First-principles data

| crystal | symmetry | system | theory | remark | work function Φ [eV] |
|---|---|---|---|---|---|
| Ta4NbMo5 | P4/mmm | (110) surface, 6.8 Å film | PBEsol | - | 4.71 |
| Ga2Ag3Sr | C2/m, No. 12 | (110) facet, 4.1 Å film | r2SCAN | - | 3.63 |
| WCs2Br6 | Fm-3m, No. 225 | (111) facet, 12.2 Å film | AM05 | - | 3.76 |
| Al3Co2Nb | P4/mmm, No. 123 | (110) facet, 6.0 Å film | HSE06 | - | 4.46 |
| MoW4Ta2 | Cm, No. 8 | (010) facet, 11.2 Å film | PBEsol | - | 4.76 |
| RuTa4 | I4/m, No. 87 | (110) facet, 5.1 Å film | rev-vdW-DF2 | - | 4.36 |
| SrLa5In6 | Immm | (100) surface, 8.3 Å film | HSE06 | - | 3.38 |
| BaAg5Zn2 | Immm | (010) surface, 11.4 Å film | r²SCAN+rVV10 | - | 3.63 |
| Ru4VHf5 | P4/mmm, No. 123 | (101) facet, 12.6 Å film | PBEsol | not the ground state; doubtful | 3.84 |
| Al3RhNb2 | P63/mmc, No. 194 | (10-10) facet, 4.5 Å film | r²SCAN+SOC | - | 3.87 |
| Mo5V4 | C2/m, No. 12 | (110) facet, 11.2 Å film | HSE06 | - | 4.02 |
| Al3ZnSr2 | Cm, No. 8 | (010) facet, 9.4 Å film | r2SCAN | - | 3.40 |
| Sc3ZnN | R-3c | (10-10) surface, 5.3 Å film | r²SCAN+D3(BJ) | - | 3.17 |
| Sn2Co2Ca | I4/mmm, No. 139 | (101) facet, 7.8 Å film | BEEF-vdW | - | 4.15 |
| MoTi2C3 | Pnma, No. 62 | (001) facet, 9.1 Å film | HSE06 | - | 4.22 |
| InAg2Se2S | Cc, No. 9 | (010) facet, 12.5 Å film | PBEsol | - | 5.64 |